Calculated properties

r²SCAN+rVV10 run on monoclinic protactinium vanadium oxide (PaVO₅) [C2/c] finished: theoretical VBM–CBM gap = 3.2 eV
r2SCAN run on hexagonal Gd₆RuBi₂ intermetallic [P6̄2m], (112̄0)-oriented surface finished: γ_surf = 0.8 J m⁻²
r²SCAN+rVV10 run on trigonal magnesium zinc nitride (MgZn₂N₂) [P3̄m1] finished: mean atomic volume = 11 Å^3/atom
a fit to the RPA's screening (on r²SCAN's bands) run on tetragonal CuGa₂AsTe₂ [I4̄m2] finished: screening parameter μ = 1.18 Å⁻¹
the Boltzmann equation for a metal (r²SCAN, scaled by Ziman's formula, with PBEsol's spin-orbit correction) run on Ta5Rh [C2/m] finished: r2SCAN Ziman electron-phonon resistivity at 77 K, SOC-corrected where applicable = 2.43 micro-ohm cm
DD-r²SCANH run on cristobalite-type BPO₄ [I4̄] finished: DD-r²SCANH direct–fundamental gap difference E_g,dir − E_g = 0.25 eV
HSE06 run on α-spodumene (LiAlSi₂O₆) finished: net magnetic moment μ = 0.0 μB per atom
r2SCAN run on stannite Cu₂ZnSiTe₄(103) surface finished: γ_surf = 0.4 J m⁻²
G₀W₀@r²SCAN (with r²SCAN's spin-orbit coupling added) run on rhombohedral CdAl₄As₄Se [R3m] finished: theoretical spin-orbit-corrected G0W0 minimum direct gap = 2.53 eV, theoretical energy difference between the lowest direct and fundamental quasiparticle gaps (G₀W₀ including spin–orbit coupling) = 0.00 eV
r²SCAN+rVV10 run on triclinic NbSb₃O₇ [P1̄] finished: formation energy per atom = -1.8 eV atom⁻¹
r2SCAN run on Co3NiSi8 [Pm-3m] finished: phonon-limited resistivity at room temperature along the most conductive direction (r2SCAN, with any spin-orbit correction) = 8.55 micro-ohm cm
r2SCAN run on hexagonal titanium chromium silicide (Ti₂Cr₃Si) [P6₃/mmc] finished: shear modulus μ = 74 GPa, Young modulus = 197 GPa
strained cells' stresses (r²SCAN+rVV10) run on SiAsS [P-1] finished: longitudinal elastic stiffness given to AMSET = 44 GPa
r²SCAN+U run on monoclinic CuV₂(PO₄)₃ [C2] finished: largest site-resolved magnetic moment = 0.89 Bohr magnetons, magnetic polarization J = 0.11 T, E(lowest non-FM order) − E(FM) = 3 meV per magnetic atom
Boltzmann equation in r²SCAN run on Sr2La2O5 [Cmce] finished: proportion of κ_L due to wave-like phonon tunnelling at room temperature (Boltzmann equation, r2SCAN) = 25.06 %, κ_L,max/κ_L,min (r2SCAN, 300 K) = 1.22, lattice thermal conductivity along the least conductive direction at room temperature (r2SCAN) = 1.88 W/(m·K), mean relative phonon linewidth at room temperature (r2SCAN) = 4.7 %, Tr(κ_L)/3 at room temperature from DFT (r2SCAN) and the Boltzmann transport equation = 2.15 W/(m·K)
r²SCAN+rVV10, for the best-conducting or the mean polarisation run on tetragonal titanium copper antimonide (Ti₂CuSb₃) [P4̄m2] (remark: above a zero of ε1 at 1.15 eV that is too damped to count) finished: lowest plasmon energy for the electric field along the most conductive direction or averaged over directions = 17.28 eV
DD-RSH-CAM with spin-orbit coupling run on YAP (YAlO₃) finished: theoretical VBM–CBM gap = 8.8 eV
r2SCAN run on LaCuTe2 [R-3m] finished: ε_∞ (r2SCAN) = 5.89
r2SCAN run on rhombohedral ScTiNi₂Sn₂ intermetallic [R3m] finished: density = 6.82 g/cm^3, E_compound − E_competing phases = 6 meV/atom, E_coh per atom = 4.70 eV atom⁻¹, D(E_F) = 0.55 per eV per atom
r²SCAN+rVV10 with independent particles and HSE06's gap, at long wavelengths run on Cs2LiTaTe4 [Fddd] finished: Δn(ω→0) in the IPA = 0.075, zero-frequency IPA refractive index n(0) = 2.33
HSE06 run on orthorhombic barium manganese selenide (BaMnSe₂) [Pnma] finished: theoretical VBM–CBM gap = 2.6 eV
optB86b-vdW run on orthorhombic lanthanum iridium selenide (La₄IrSe₃) [Cmmm] finished: net magnetic moment μ = 0.0 μB per atom
r2SCAN run on tetragonal TiGe₂O₆(100) surface [P4₂/mnm] finished: γ_surf = 1.0 J m⁻²
r²SCAN+rVV10 run on monoclinic Bi₄O₅I₂(100) surface [P2₁/c] (remark: may be polar) finished: γ_surf = 0.8 J m⁻²